Relaxed structures from a DFT study of the reaction O-GaEt2* + H2O2 → O-GaEt(OOH)* + C2H6 (co-reactant's ligand exchange; following O-H* + GaEt3 → O-GaEt2* + C2H6; the grafted Ga is bonded to one O and one OH of the surface) on α-cristobalite SiO2(101) with 4.9 single silanols per nm²

They can include metastable forms, forms that only their symmetry keeps from distorting, and reference structures, such as a clean host or a free molecule. Many lattices were held, and may come from another functional. Learned potentials proposed many of the starting structures, and made any amorphous part.

A slab (4 C, 1 Ga, 27 H, 66 O and 32 Si atoms), relaxed in r2SCAN+rVV10 with the first 40 atoms held:
130
Lattice="12.8567 0 0 -2.0524 12.6918 0 0 0 25" pbc="T T F"
H 7.08 2.814 6
H 3.353 5.987 6
H -0.375 9.16 6
H 8.755 12.333 6
H 1.73 0.184 6.474
H 10.859 3.357 6.474
H 7.132 6.53 6.474
H 3.405 9.703 6.474
O 5.86 1.102 7.332
O 2.133 4.275 7.332
O 11.262 7.448 7.332
O 7.535 10.621 7.332
Si 6.589 2.542 7.355
Si 2.862 5.715 7.355
Si -0.866 8.888 7.355
Si 8.264 12.061 7.355
Si 2.254 0.295 7.843
O 9.267 0.518 7.774
Si 11.383 3.467 7.843
O 5.539 3.691 7.774
Si 7.656 6.64 7.843
O 1.812 6.864 7.774
Si 3.929 9.813 7.843
O 10.941 10.037 7.774
O 0 2.816 7.898
O 9.129 5.989 7.898
O 5.402 9.162 7.898
O 1.675 12.335 7.898
Si 5.232 0.017 8.345
O 2.383 1.84 8.29
Si 1.505 3.19 8.345
O 11.512 5.013 8.29
Si 10.634 6.363 8.345
O 7.785 8.186 8.29
Si 6.907 9.536 8.345
O 4.058 11.358 8.29
O 7.806 2.577 8.414
O 4.078 5.75 8.414
O 0.351 8.923 8.414
O 9.481 12.096 8.414
Si 9.102 1.719 8.846
Si 5.382 4.896 8.846
Si 10.775 11.239 8.849
O 10.41 2.669 8.868
O 6.683 5.85 8.866
Si 1.65 8.068 8.861
O 2.957 9.017 8.865
O -0.773 12.188 8.869
O 1.563 3.799 9.842
O 10.676 7.005 9.823
O 6.971 10.177 9.818
O 5.226 0.596 9.86
O 8.849 1.15 10.333
O 5.211 4.326 10.348
O 10.517 10.67 10.337
O 1.458 7.524 10.374
O 0.13 2.069 11.196
O 9.279 5.273 11.21
O 5.494 8.49 11.184
Si 6.288 9.902 11.244
Si 4.631 0.326 11.342
Si 0.9 3.491 11.278
Si 10.031 6.708 11.265
O 1.791 11.609 11.366
O -0.14 4.675 11.627
O 8.982 7.879 11.626
O 5.27 11.109 11.561
O 3.625 1.543 11.721
Si 9.403 1.31 11.842
O 10.871 0.652 11.933
Si 5.722 4.547 11.868
Si 1.933 7.675 11.919
Si 11.044 10.805 11.858
O -0.344 10.169 11.978
O 7.186 3.921 12.114
O 3.428 7.088 12.11
Si 12.382 1.056 12.313
O 9.556 2.863 12.265
O 5.823 6.108 12.268
Si 4.969 7.478 12.344
O -1.69 12.356 12.332
O 5.821 0.36 12.442
O 2.04 3.478 12.436
Si 8.744 4.255 12.359
O 11.201 6.718 12.382
O 1.995 9.204 12.43
O 7.434 9.887 12.383
Si 1.149 10.592 12.474
O 8.398 0.531 12.833
Si 3.428 2.737 12.787
O 4.67 3.767 12.815
Si -0.361 5.82 12.754
O 0.933 6.783 12.833
Si 8.745 9.018 12.756
O 10.02 10.009 12.83
Si 5.104 12.188 12.762
O 12.494 1.817 13.747
O 8.97 4.955 13.816
O 5.178 8.209 13.792
O 1.132 11.291 13.907
H 6.084 8.191 14.137
H 4.918 10.446 14.132
H 9.879 4.919 14.152
O -0.731 5.099 14.169
O 8.391 8.308 14.178
O 4.991 11.409 14.174
O 3.326 2.163 14.329
H -0.426 4.187 14.274
H 8.733 7.416 14.316
H -0.471 12.143 14.282
H 0.103 1.286 14.422
H -1.021 9.343 14.647
H 4.182 2.19 14.778
H 0.333 8.246 14.899
O -0.947 12.608 15.017
H 5.521 0.694 15.148
H 2.652 0.965 15.348
C -0.456 8.803 15.411
Ga 1.354 11.106 15.785
O 2.23 0.232 15.874
H -1.137 8.067 15.854
C 5.428 0.569 16.232
H 3.817 11.154 16.316
C 0.114 9.749 16.467
H 4.69 1.282 16.62
C 2.996 11.823 16.583
H 6.392 0.854 16.665
H -0.693 10.291 16.974
H 0.635 9.183 17.249
H 2.862 11.724 17.667

A slab (4 C, 1 Ga, 27 H, 66 O and 32 Si atoms), relaxed in r2SCAN+rVV10 with the first 40 atoms held:
130
Lattice="12.8567 0 0 -2.0524 12.6918 0 0 0 25" pbc="T T F"
H 7.08 2.814 6
H 3.353 5.987 6
H -0.375 9.16 6
H 8.755 12.333 6
H 1.73 0.184 6.474
H 10.859 3.357 6.474
H 7.132 6.53 6.474
H 3.405 9.703 6.474
O 5.86 1.102 7.332
O 2.133 4.275 7.332
O 11.262 7.448 7.332
O 7.535 10.621 7.332
Si 6.589 2.542 7.355
Si 2.862 5.715 7.355
Si -0.866 8.888 7.355
Si 8.264 12.061 7.355
Si 2.254 0.295 7.843
O 9.267 0.518 7.774
Si 11.383 3.467 7.843
O 5.539 3.691 7.774
Si 7.656 6.64 7.843
O 1.812 6.864 7.774
Si 3.929 9.813 7.843
O 10.941 10.037 7.774
O 0 2.816 7.898
O 9.129 5.989 7.898
O 5.402 9.162 7.898
O 1.675 12.335 7.898
Si 5.232 0.017 8.345
O 2.383 1.84 8.29
Si 1.505 3.19 8.345
O 11.512 5.013 8.29
Si 10.634 6.363 8.345
O 7.785 8.186 8.29
Si 6.907 9.536 8.345
O 4.058 11.358 8.29
O 7.806 2.577 8.414
O 4.078 5.75 8.414
O 0.351 8.923 8.414
O 9.481 12.096 8.414
Si 5.383 4.896 8.846
Si 10.774 11.24 8.848
Si 9.104 1.719 8.851
O 10.41 2.671 8.867
O 6.682 5.853 8.864
Si 1.651 8.065 8.855
O 2.954 9.021 8.866
O -0.772 12.186 8.87
O 5.217 0.638 9.847
O 1.539 3.791 9.841
O 10.677 6.999 9.826
O 6.969 10.183 9.816
O 8.883 1.144 10.345
O 5.219 4.322 10.343
O 10.508 10.676 10.338
O 1.471 7.491 10.357
O 9.302 5.246 11.216
O 5.504 8.482 11.173
Si 6.295 9.894 11.242
Si 4.611 0.376 11.327
O 0.139 2.08 11.279
Si 0.91 3.508 11.299
Si 10.034 6.69 11.267
O 1.782 11.643 11.286
O -0.134 4.701 11.63
O 8.97 7.853 11.622
O 5.265 11.084 11.58
O 3.607 1.56 11.775
Si 9.417 1.291 11.866
Si 5.721 4.54 11.866
Si 1.956 7.667 11.894
O -0.332 10.146 11.932
Si 11.05 10.787 11.854
O 10.891 0.652 12.001
O 7.188 3.911 12.106
O 3.445 7.081 12.117
O 5.853 6.107 12.248
O 9.544 2.842 12.306
Si 4.992 7.467 12.334
O 2.043 9.222 12.328
O 5.81 0.364 12.419
Si 12.413 1.039 12.381
O 2.065 3.551 12.422
Si 8.741 4.241 12.368
O 11.199 6.725 12.39
O 7.45 9.884 12.376
Si 1.17 10.584 12.355
O -1.669 12.328 12.355
Si 8.751 8.997 12.747
O 8.399 0.488 12.834
O 4.663 3.798 12.811
Si -0.346 5.846 12.756
O 0.933 6.835 12.834
O 10.043 9.969 12.826
Si 5.074 12.182 12.754
Si 3.419 2.765 12.861
O 12.555 1.733 13.84
O 8.958 4.958 13.82
O 5.218 8.201 13.781
O 1.157 11.265 13.803
H 6.126 8.158 14.12
H 9.863 4.915 14.165
O -0.697 5.151 14.188
O 8.381 8.289 14.169
H 4.984 10.458 14.155
O 4.836 11.415 14.172
H 8.701 7.387 14.297
H -0.481 12.22 14.331
O 3.354 2.319 14.389
H -0.301 4.287 14.358
H 0.191 1.217 14.51
H 2.934 1.557 14.846
H 7.308 1.891 14.923
H 5.871 2.922 15.014
H 2.958 8.838 15.039
H 5.261 0.517 15.147
O -0.792 12.563 15.196
Ga 1.682 11.58 15.498
C 6.488 2.216 15.57
O 2.523 0.267 15.837
C 5.659 1.029 16.044
H 1.506 8.568 16.004
C 2.542 8.912 16.047
H 6.925 2.738 16.424
H 6.262 0.306 16.596
C 2.658 10.332 16.606
H 3.696 10.672 16.63
H 4.819 1.353 16.665
H 3.096 8.211 16.678
H 2.26 10.409 17.621

A slab (4 C, 1 Ga, 27 H, 66 O and 32 Si atoms), relaxed in r2SCAN+rVV10 with the first 40 atoms held:
130
Lattice="12.8567 0 0 -2.0524 12.6918 0 0 0 25" pbc="T T F"
H 7.08 2.814 6
H 3.353 5.987 6
H -0.375 9.16 6
H 8.755 12.333 6
H 1.73 0.184 6.474
H 10.859 3.357 6.474
H 7.132 6.53 6.474
H 3.405 9.703 6.474
O 5.86 1.102 7.332
O 2.133 4.275 7.332
O 11.262 7.448 7.332
O 7.535 10.621 7.332
Si 6.589 2.542 7.355
Si 2.862 5.715 7.355
Si -0.866 8.888 7.355
Si 8.264 12.061 7.355
Si 2.254 0.295 7.843
O 9.267 0.518 7.774
Si 11.383 3.467 7.843
O 5.539 3.691 7.774
Si 7.656 6.64 7.843
O 1.812 6.864 7.774
Si 3.929 9.813 7.843
O 10.941 10.037 7.774
O 0 2.816 7.898
O 9.129 5.989 7.898
O 5.402 9.162 7.898
O 1.675 12.335 7.898
Si 5.232 0.017 8.345
O 2.383 1.84 8.29
Si 1.505 3.19 8.345
O 11.512 5.013 8.29
Si 10.634 6.363 8.345
O 7.785 8.186 8.29
Si 6.907 9.536 8.345
O 4.058 11.358 8.29
O 7.806 2.577 8.414
O 4.078 5.75 8.414
O 0.351 8.923 8.414
O 9.481 12.096 8.414
Si 9.11 1.723 8.842
Si 10.776 11.239 8.848
O 10.408 2.681 8.864
Si 5.377 4.889 8.853
O 6.677 5.849 8.865
Si 1.653 8.065 8.862
O 2.956 9.021 8.864
O -0.774 12.189 8.866
O 5.268 0.628 9.838
O 1.538 3.849 9.816
O 10.654 7.019 9.818
O 6.892 10.158 9.837
O 8.952 1.14 10.338
O 5.191 4.277 10.339
O 10.514 10.674 10.335
O 1.491 7.502 10.371
O 0.098 2.182 11.222
O 9.111 5.427 11.218
Si 4.578 0.399 11.278
Si 0.87 3.606 11.258
Si 9.959 6.806 11.252
Si 6.236 9.978 11.297
O 1.728 11.692 11.284
O 5.418 8.582 11.355
O 3.579 1.637 11.563
O -0.161 4.804 11.587
O 8.981 8.046 11.584
O 5.265 11.23 11.621
Si 9.45 1.437 11.848
Si 11.05 10.88 11.847
Si 5.653 4.509 11.875
Si 1.908 7.737 11.926
O -0.359 10.206 11.988
O 7.131 3.918 12.148
O 10.895 0.8 12.156
O 9.567 3.014 12.154
O 5.75 6.09 12.182
O 3.374 7.127 12.244
O -1.646 12.445 12.222
Si 8.673 4.346 12.349
O 1.996 9.292 12.316
O 5.732 0.437 12.426
Si 12.457 1.141 12.368
O 2.028 3.622 12.389
O 11.109 6.77 12.388
Si 4.935 7.459 12.426
O 7.41 10.007 12.41
Si 1.141 10.672 12.422
Si 3.338 2.73 12.735
Si -0.417 5.918 12.738
Si 8.738 9.149 12.745
Si 5.075 12.388 12.734
O 8.366 0.723 12.814
O 4.607 3.732 12.84
O 0.841 6.924 12.838
O 9.997 10.153 12.844
O -0.142 1.813 13.831
O 8.924 4.981 13.826
O 1.218 11.376 13.849
O 5.262 7.983 13.944
H 0.779 1.791 14.138
O 2.981 1.954 14.124
H 9.842 4.961 14.136
O -0.775 5.178 14.147
H 6.209 8.07 14.147
H 3.254 1.025 14.192
O 8.37 8.42 14.158
H -1.013 8.832 14.158
O 4.963 11.73 14.234
H -0.383 4.311 14.306
H 8.883 7.646 14.415
H 3.809 10.718 14.768
H 5.736 11.803 14.8
O 3.187 9.989 15.039
C -0.983 8.676 15.238
H 1.105 8.11 15.298
H 11.48 7.671 15.435
H 4.386 8.616 15.42
H 5.043 0.498 15.634
Ga 1.268 10.6 15.588
H 11.176 9.393 15.684
C 0.437 8.83 15.785
O 3.966 9.266 16.026
H 2.704 0.118 16.622
C 4.872 0.161 16.661
C 1.485 12.12 16.813
H 0.46 8.59 16.854
H 3.659 12.203 16.928
H 4.928 1.047 17.303
H 1.355 11.777 17.845

A slab (4 C, 1 Ga, 27 H, 66 O and 32 Si atoms), relaxed in r2SCAN+rVV10 with the first 40 atoms held:
130
Lattice="12.8567 0 0 -2.0524 12.6918 0 0 0 25" pbc="T T F"
H 7.08 2.814 6
H 3.353 5.987 6
H -0.375 9.16 6
H 8.755 12.333 6
H 1.73 0.184 6.474
H 10.859 3.357 6.474
H 7.132 6.53 6.474
H 3.405 9.703 6.474
O 5.86 1.102 7.332
O 2.133 4.275 7.332
O 11.262 7.448 7.332
O 7.535 10.621 7.332
Si 6.589 2.542 7.355
Si 2.862 5.715 7.355
Si -0.866 8.888 7.355
Si 8.264 12.061 7.355
Si 2.254 0.295 7.843
O 9.267 0.518 7.774
Si 11.383 3.467 7.843
O 5.539 3.691 7.774
Si 7.656 6.64 7.843
O 1.812 6.864 7.774
Si 3.929 9.813 7.843
O 10.941 10.037 7.774
O 0 2.816 7.898
O 9.129 5.989 7.898
O 5.402 9.162 7.898
O 1.675 12.335 7.898
Si 5.232 0.017 8.345
O 2.383 1.84 8.29
Si 1.505 3.19 8.345
O 11.512 5.013 8.29
Si 10.634 6.363 8.345
O 7.785 8.186 8.29
Si 6.907 9.536 8.345
O 4.058 11.358 8.29
O 7.806 2.577 8.414
O 4.078 5.75 8.414
O 0.351 8.923 8.414
O 9.481 12.096 8.414
Si 9.11 1.722 8.844
Si 5.378 4.889 8.848
Si 10.777 11.239 8.849
O 10.408 2.681 8.864
O 6.677 5.85 8.864
Si 1.654 8.064 8.861
O 2.954 9.024 8.863
O -0.773 12.19 8.866
O 5.238 0.619 9.846
O 1.531 3.866 9.806
O 10.653 7.024 9.817
O 6.894 10.169 9.833
O 8.953 1.139 10.342
O 5.2 4.259 10.326
O 10.528 10.676 10.339
O 1.511 7.484 10.365
O 0.097 2.207 11.222
Si 0.854 3.638 11.244
O 9.113 5.449 11.234
Si 4.565 0.438 11.303
Si 9.96 6.828 11.255
O 5.388 8.627 11.349
Si 6.228 10.008 11.29
O 1.695 11.747 11.372
O 3.594 1.701 11.587
O -0.185 4.832 11.564
O 8.985 8.075 11.577
O 5.27 11.27 11.611
Si 9.453 1.443 11.851
Si 5.672 4.536 11.85
Si 1.925 7.738 11.918
Si 11.056 10.899 11.854
O -0.362 10.217 12.027
O 9.571 3.023 12.139
O 5.783 6.126 12.091
O 10.902 0.813 12.159
O 7.138 3.932 12.151
O -1.638 12.466 12.208
O 3.391 7.137 12.267
O 2.005 9.301 12.267
O 5.739 0.484 12.432
Si 12.463 1.161 12.366
O 2.018 3.69 12.366
Si 8.681 4.355 12.354
O 11.11 6.803 12.391
Si 4.957 7.472 12.405
O 7.397 10.02 12.409
Si 1.141 10.665 12.468
Si 3.334 2.821 12.729
Si -0.419 5.939 12.727
Si 8.735 9.177 12.739
Si 5.069 12.414 12.739
O 8.374 0.732 12.827
O 4.61 3.814 12.836
O 0.85 6.931 12.827
O 9.988 10.186 12.846
O -0.128 1.83 13.828
O 8.932 4.967 13.839
O 5.355 7.942 13.923
O 1.246 11.262 13.939
H 0.796 1.815 14.127
O 2.937 2.117 14.141
H 9.853 4.962 14.142
O -0.773 5.19 14.133
H 6.312 7.998 14.095
O 8.369 8.446 14.153
H -1.032 8.821 14.192
O 4.911 11.74 14.231
H -0.372 4.327 14.292
H 3.431 1.34 14.433
H 8.954 7.749 14.469
H 3.817 10.568 14.652
H 5.717 11.641 14.748
O 3.268 9.786 14.931
H 1.062 7.911 15.249
C -0.983 8.621 15.265
H 11.418 7.636 15.437
H 4.557 8.539 15.404
Ga 1.381 10.388 15.613
H 4.887 0.43 15.751
C 0.458 8.659 15.774
H 11.24 9.365 15.758
O 4.092 9.195 15.97
H 3.291 0.914 16.366
C 4.216 0.388 16.619
H 0.492 8.387 16.835
C 1.872 11.643 17.043
H 4.693 0.971 17.415
H 2.76 11.191 17.503
H 1.101 11.627 17.82

A slab (4 C, 1 Ga, 27 H, 66 O and 32 Si atoms), relaxed in r2SCAN+rVV10 with the first 40 atoms held:
130
Lattice="12.8567 0 0 -2.0524 12.6918 0 0 0 25" pbc="T T F"
H 7.08 2.814 6
H 3.353 5.987 6
H -0.375 9.16 6
H 8.755 12.333 6
H 1.73 0.184 6.474
H 10.859 3.357 6.474
H 7.132 6.53 6.474
H 3.405 9.703 6.474
O 5.86 1.102 7.332
O 2.133 4.275 7.332
O 11.262 7.448 7.332
O 7.535 10.621 7.332
Si 6.589 2.542 7.355
Si 2.862 5.715 7.355
Si -0.866 8.888 7.355
Si 8.264 12.061 7.355
Si 2.254 0.295 7.843
O 9.267 0.518 7.774
Si 11.383 3.467 7.843
O 5.539 3.691 7.774
Si 7.656 6.64 7.843
O 1.812 6.864 7.774
Si 3.929 9.813 7.843
O 10.941 10.037 7.774
O 0 2.816 7.898
O 9.129 5.989 7.898
O 5.402 9.162 7.898
O 1.675 12.335 7.898
Si 5.232 0.017 8.345
O 2.383 1.84 8.29
Si 1.505 3.19 8.345
O 11.512 5.013 8.29
Si 10.634 6.363 8.345
O 7.785 8.186 8.29
Si 6.907 9.536 8.345
O 4.058 11.358 8.29
O 7.806 2.577 8.414
O 4.078 5.75 8.414
O 0.351 8.923 8.414
O 9.481 12.096 8.414
Si 9.109 1.723 8.846
O 10.409 2.679 8.865
Si 5.377 4.89 8.855
O 6.679 5.848 8.866
Si 1.653 8.068 8.861
O 2.958 9.02 8.864
Si 10.776 11.237 8.853
O -0.774 12.189 8.867
O 5.272 0.635 9.832
O 1.532 3.841 9.819
O 10.66 7.015 9.819
O 6.898 10.156 9.836
O 8.937 1.151 10.348
O 5.186 4.297 10.347
O 10.522 10.675 10.345
O 1.478 7.525 10.374
O 0.098 2.148 11.216
O 9.136 5.391 11.208
Si 4.582 0.384 11.267
Si 0.859 3.579 11.256
Si 9.966 6.782 11.25
Si 6.255 9.953 11.297
O 1.754 11.662 11.256
O 5.46 8.544 11.356
O 3.567 1.61 11.553
O -0.185 4.764 11.587
O 8.97 8.007 11.581
O 5.252 11.183 11.616
Si 9.424 1.42 11.868
Si 5.643 4.504 11.889
Si 1.901 7.736 11.929
Si 11.046 10.863 11.867
O -0.349 10.222 12.014
O 7.125 3.918 12.148
O 10.876 0.79 12.158
O 9.542 2.991 12.21
O 5.736 6.075 12.249
O 3.374 7.131 12.214
O -1.678 12.424 12.264
O 5.741 0.43 12.408
Si 12.436 1.129 12.373
O 2.02 3.599 12.385
Si 8.666 4.34 12.355
O 11.117 6.759 12.387
Si 4.928 7.457 12.439
O 1.98 9.284 12.366
O 7.436 10 12.398
Si 1.154 10.685 12.427
Si 3.329 2.704 12.724
Si -0.418 5.889 12.733
Si 8.739 9.109 12.748
Si 5.062 12.338 12.726
O 8.343 0.684 12.824
O 4.601 3.702 12.836
O 0.856 6.874 12.817
O 10.018 10.09 12.857
O -0.167 1.827 13.827
O 8.907 5.021 13.818
O 1.256 11.475 13.812
O 5.191 8.024 13.954
H 3.219 0.97 14.121
H 0.753 1.803 14.136
O 2.981 1.913 14.106
H 9.822 4.989 14.139
O -0.777 5.154 14.144
O 8.358 8.361 14.146
H 6.125 8.17 14.176
O 4.952 11.581 14.18
H -0.422 4.266 14.281
H 8.731 7.485 14.299
H -0.569 8.823 14.318
H 3.692 10.613 14.7
H 5.245 12.082 14.948
O 3.025 9.986 15.093
H 0.699 7.942 15.164
H 5.377 0.788 15.309
C -0.226 8.506 15.307
H 4.24 8.628 15.492
H -0.973 7.806 15.699
Ga 1.288 11.032 15.657
O 3.814 9.281 16.087
C -0.014 9.694 16.239
C 5.27 0.537 16.369
H -0.957 10.231 16.401
H 3.121 0.689 16.524
H 4.017 12.53 16.642
C 1.848 12.624 16.676
H 5.446 1.458 16.935
H 0.306 9.353 17.231
H 1.788 12.358 17.737

A slab (4 C, 1 Ga, 27 H, 66 O and 32 Si atoms), relaxed in r2SCAN+rVV10 with the first 40 atoms held:
130
Lattice="12.8567 0 0 -2.0524 12.6918 0 0 0 25" pbc="T T F"
H 7.08 2.814 6
H 3.353 5.987 6
H -0.375 9.16 6
H 8.755 12.333 6
H 1.73 0.184 6.474
H 10.859 3.357 6.474
H 7.132 6.53 6.474
H 3.405 9.703 6.474
O 5.86 1.102 7.332
O 2.133 4.275 7.332
O 11.262 7.448 7.332
O 7.535 10.621 7.332
Si 6.589 2.542 7.355
Si 2.862 5.715 7.355
Si -0.866 8.888 7.355
Si 8.264 12.061 7.355
Si 2.254 0.294 7.843
O 9.266 0.518 7.774
Si 11.383 3.467 7.843
O 5.539 3.691 7.774
Si 7.656 6.64 7.843
O 1.812 6.864 7.774
Si 3.929 9.813 7.843
O 10.942 10.037 7.774
O 0 2.816 7.898
O 9.129 5.989 7.898
O 5.402 9.162 7.898
O 1.675 12.335 7.898
Si 5.232 0.017 8.345
O 2.383 1.84 8.29
Si 1.505 3.19 8.345
O 11.512 5.013 8.29
Si 10.634 6.363 8.345
O 7.785 8.186 8.29
Si 6.907 9.536 8.345
O 4.058 11.358 8.29
O 7.806 2.577 8.414
O 4.078 5.75 8.414
O 0.351 8.923 8.414
O 9.48 12.096 8.414
Si 9.106 1.72 8.855
O 10.409 2.675 8.866
Si 5.376 4.89 8.855
O 6.68 5.847 8.868
Si 1.649 8.068 8.854
O 2.959 9.014 8.868
Si 10.783 11.239 8.855
O -0.775 12.197 8.865
O 5.275 0.664 9.818
O 1.531 3.838 9.82
O 10.645 7.004 9.827
O 6.917 10.161 9.831
O 8.92 1.159 10.362
O 5.17 4.311 10.351
O 1.423 7.52 10.357
O 10.604 10.666 10.356
Si 4.579 0.386 11.243
O 0.053 2.178 11.222
O 9.178 5.341 11.234
O 1.773 11.65 11.191
Si 0.852 3.588 11.256
Si 9.975 6.754 11.269
O 5.502 8.496 11.304
Si 6.272 9.922 11.286
O 3.548 1.592 11.552
O -0.156 4.803 11.589
O 8.963 7.963 11.627
O 5.251 11.132 11.614
Si 9.39 1.37 11.9
Si 5.629 4.499 11.894
Si 1.901 7.722 11.891
Si -1.756 10.887 11.886
O 7.111 3.908 12.131
O 3.365 7.066 12.091
O -0.287 10.286 12.139
O 10.861 0.765 12.158
O 9.492 2.935 12.293
O 5.726 6.06 12.293
O 2.051 9.268 12.322
O -1.664 12.458 12.255
O 5.738 0.427 12.38
Si 12.412 1.141 12.373
O 2.01 3.589 12.386
Si 8.65 4.31 12.377
O 11.132 6.762 12.398
Si 4.904 7.446 12.386
O 7.455 9.974 12.386
Si 1.261 10.691 12.419
Si 3.315 2.689 12.722
Si -0.396 5.909 12.749
Si 5.013 12.278 12.73
O 8.335 0.574 12.839
O 4.591 3.681 12.834
O 0.859 6.925 12.847
Si 8.777 9.116 12.753
O 10.049 10.102 12.836
O -0.196 1.836 13.83
O 8.841 5.029 13.831
O 5.136 8.122 13.848
O 1.549 11.467 13.787
H 0.723 1.801 14.139
O 2.952 1.909 14.106
H 3.239 0.983 14.16
H 9.742 5.02 14.183
O -0.726 5.166 14.161
H 8.476 7.459 14.228
O 8.5 8.425 14.209
O 4.68 11.548 14.168
H -0.406 4.262 14.269
H 4.415 8.111 14.489
H 5.387 10.961 14.572
H 5.665 1.693 14.854
H 2.695 8.797 14.898
H 6.938 9.366 14.852
O 7.635 11.1 15.215
Ga 2.809 11.309 15.185
O 6.56 10.133 15.34
C 2.908 9.428 15.771
H 6.873 0.986 15.919
C 5.84 1.341 15.875
H 3.923 9.212 16.127
H 8.077 10.99 16.07
C 4.852 0.247 16.287
H 3.831 0.645 16.308
H 5.765 2.216 16.531
H 0.865 9.311 16.528
C 1.888 9.132 16.875
H 1.936 8.093 17.214
H 3.008 12.621 17.316
H 2.05 9.768 17.751

A slab (2 C, 1 Ga, 21 H, 66 O and 32 Si atoms), relaxed in r2SCAN+rVV10 with the first 40 atoms held:
122
Lattice="12.8567 0 0 -2.0524 12.6918 0 0 0 25" pbc="T T F"
H 7.08 2.814 6
H 3.353 5.987 6
H -0.375 9.16 6
H 8.755 12.333 6
H 1.73 0.184 6.474
H 10.859 3.357 6.474
H 7.132 6.53 6.474
H 3.405 9.703 6.474
O 5.86 1.102 7.332
O 2.133 4.275 7.332
O 11.262 7.448 7.332
O 7.535 10.621 7.332
Si 6.589 2.542 7.355
Si 2.862 5.715 7.355
Si -0.866 8.888 7.355
Si 8.264 12.061 7.355
Si 2.254 0.295 7.843
O 9.267 0.518 7.774
Si 11.383 3.467 7.843
O 5.539 3.691 7.774
Si 7.656 6.64 7.843
O 1.812 6.864 7.774
Si 3.929 9.813 7.843
O 10.941 10.037 7.774
O 0 2.816 7.898
O 9.129 5.989 7.898
O 5.402 9.162 7.898
O 1.675 12.335 7.898
Si 5.232 0.017 8.345
O 2.383 1.84 8.29
Si 1.505 3.19 8.345
O 11.512 5.013 8.29
Si 10.634 6.363 8.345
O 7.785 8.186 8.29
Si 6.907 9.536 8.345
O 4.058 11.358 8.29
O 7.806 2.577 8.414
O 4.078 5.75 8.414
O 0.351 8.923 8.414
O 9.481 12.096 8.414
Si 9.107 1.719 8.857
O 10.407 2.676 8.867
Si 5.379 4.895 8.856
O 6.682 5.849 8.865
Si 1.651 8.065 8.853
O 2.955 9.02 8.865
Si 10.78 11.237 8.855
O -0.775 12.194 8.865
O 5.216 0.658 9.829
O 1.515 3.846 9.814
O 10.649 7.005 9.824
O 6.957 10.189 9.814
O 1.459 7.475 10.344
O 10.579 10.657 10.349
O 8.924 1.148 10.364
O 5.197 4.351 10.369
O 0.068 2.184 11.242
O 9.189 5.346 11.244
O 5.451 8.53 11.186
Si 6.255 9.937 11.232
Si 4.534 0.445 11.279
Si 0.837 3.612 11.254
Si 9.97 6.768 11.263
O 1.694 11.729 11.289
O 5.233 11.155 11.528
O 3.566 1.685 11.633
O -0.194 4.817 11.572
O 8.944 7.975 11.587
Si 9.394 1.358 11.904
Si 5.65 4.574 11.91
Si 1.913 7.721 11.881
Si 11.058 10.867 11.886
O 3.391 7.119 12.147
O -0.338 10.241 12.132
O 10.868 0.776 12.176
O 7.117 3.962 12.187
O 2.042 9.286 12.223
O -1.682 12.437 12.247
O 9.467 2.922 12.292
O 5.77 6.144 12.295
O 5.747 0.461 12.371
Si 12.429 1.138 12.39
O 2 3.675 12.371
Si 8.673 4.322 12.399
O 11.124 6.799 12.397
Si 4.932 7.521 12.353
O 7.385 9.959 12.386
Si 1.2 10.663 12.432
Si -0.407 5.93 12.734
Si 8.716 9.097 12.737
Si 5.002 12.271 12.669
O 8.339 0.536 12.838
Si 3.305 2.811 12.784
O 0.863 6.928 12.826
O 9.982 10.096 12.828
O 4.604 3.788 12.859
O -0.162 1.819 13.844
O 5.172 8.302 13.78
O 8.924 5.017 13.852
O 1.456 11.266 13.878
H 4.907 10.453 14.027
O 4.624 11.388 14.042
O -0.755 5.196 14.147
H 6.071 8.223 14.138
O 8.344 8.373 14.149
H 0.755 1.784 14.167
O 2.93 2.167 14.208
H 9.835 4.976 14.181
H -0.348 4.339 14.32
H 8.726 7.504 14.321
H 6.027 1.874 14.52
H 3.61 1.597 14.666
Ga 2.802 11.513 15.094
H 2.891 8.392 15.209
O 4.778 0.671 15.288
O 6.119 1.253 15.26
H 1.334 8.929 15.836
C 2.394 8.824 16.082
C 3.015 10.166 16.48
H 4.081 10.062 16.705
H 2.474 8.097 16.896
H 2.549 10.561 17.388
